| compound | case | theory | remark | result |
|---|---|---|---|---|
| freestanding ZrO₂ membrane with (111) faces and 5 cation layers, derived from the polar oIII polymorph (Pca2_1) | biaxially strained by -1.5%, positive and negative faces capped with OH⁻ and H⁺ respectively, 1 of each per 44 Å² cell, polar axis [001] | one-shot HSE06 on r2SCAN+rVV10 orbitals and geometries | not checked against measurements; sensitive to the arrangement of H; the k-mesh can miss a band edge | ionisation energy of the positively polarised face 7.33 eV; VBM depth below the vacuum level of the negative polar face 7.11 eV; electron affinity χ of the positively poled surface 1.88 eV; EA (negative polar face) 1.66 eV; computed Eg (counting any surface states) 5.45 eV |
| initially bare m-HfO₂(-111) after substitution of 1.5 O/nm² by 2 Br per O removed | periodic surface cell, 1.31 nm² in area | r2SCAN+rVV10 | - | E_VBM − E_vac of the slab -7.00 eV; CBM of the slab vs. vacuum -3.07 eV |
| the bcc Mo(110) / FeB-type HfSi(010) junction | listed from the bottom up, matched at 10:2 surface cells, strained by up to 2.8%, each crystal's close-packed rows turned from the last one's by 4° | PBEsol+SOC + Landauer transport | the same calculation in r2SCAN missed its lab check on sharp joins of pure metals; an idealized interface; may not be converged; a lower structure may exist | ASR (area-specific resistance) 7.62 fΩ m²; mean reflection coefficient for electrons arriving from the bottom Mo layer 91.8 %; mean electron reflection probability for incidence from the upper HfSi 54.6 %; area-normalized Landauer conductance 0.09610 ×10¹⁵ S/m² |
| atomic Si adsorbed on Si-terminated IrSi(011) (axes b < a < c) | - | rev-vdW-DF2 | - | sum of net atomic Bader charges over the adsorbate 0.54 e; adsorption-induced work function change at a coverage of one adsorbate per 1.57 nm² -0.05 eV; top harmonic vibrational frequency of the adsorbed species 278 cm⁻¹ |